Mg2Ru5GaB2 (Pmc21) | r2SCAN | states at the Fermi level: 0.68 per eV per atom